Calculations on LiRhS2 [P-3m1] with r2SCAN+D3(BJ) yield a lowest zone-center optical phonon frequency (negative if imaginary) of 197.0 cm-1, a mean electronic dielectric constant ε∞ of 12.02 and a mean long-wavelength refractive index of 3.466. With optPBE-vdW, we obtain for C2HgN2 [I-42d] (at 0.5 GPa) a calculated Eg (direct) of 4.991 eV. With LAK, we obtain for Ti2NbN3 [I4/mmm] (remark: doubtful: it includes the strain energy of another functional's geometry) a heat of formation of -1.48 eV per atom. Calculations on WSi [P213] (on the lattice of CrSi) with DFT (r2SCAN) yield a mean density of states in a window of roughly ±0.2 eV centred on EF of 0.449 states/eV per atom. Calculations on HfPbO4 [I-4m2] (cell parameters taken from HfSnO4) with M11 yield a calculated Eg (direct) of 9.110 eV. With r2SCANh, we obtain for AuGaS2 [R-3m] (cell parameters taken from AuAlS2) a calculated electronic band gap of 1.48 eV. Calculations on AgSeO3 [P21/m] with hybrid DFT (HSE06) yield a cell volume per atom of 12.7 Å³/atom. Calculations on RbVOCl4 [C2] with DFT (r2SCAN) yield a cell volume per atom of 25.6 Å³/atom.